Calculations on Si-doped wurtzite GaN with Si on 18.8% of cation sites and charge-compensating vacancies on 6.25% of cation sites (zero stress, single Ga₃₆Si₉N₄₈ SQS, monodomain state) with r²SCAN (remark: the same calculation in r2SCAN+rVV10 missed its lab check) yield a piezoelectric strain coefficient d33 of 2.7 pm/V, a piezoelectric strain coefficient d31 of -1.4 pm/V, a piezoelectric strain coefficient d15 of -2.9 pm/V and a piezoelectric strain coefficient d33,f of a laterally clamped film, along c of 2.04 pm/V.
With transition-state theory on HSE06-D3(BJ)//r2SCAN+rVV10, we obtain for the reaction [C2F3O2]* + HfCl4 → Cl* + [C2F3O2]HfCl3 at a full inhibitor layer of CF3COOH (bound by CF3COOH + OH* → C2O2F3* + H2O; 3.4 per nm²), less one molecule per cell, on amorphous SiO2 with 4.1 OH per nm² (1.45 nm² cell, gas at 10 Pa) (remark: not checked against measurements; one patch of a glass that a learned potential made; the slab has a lower form; with estimated vibrations) a log10 of the first-order rate constant for reaction of the adsorbed species, in s⁻¹, at 250 °C of -0.4.